formula & space group & case & theory & Abbe number \\
\hline
BeCO3 & P3121 & gap: HSE06, wavelength: 589, thickness: 500 & an independent-particle absorption spectrum (r²SCAN, shifted to HSE06's gap) & 75.7 \\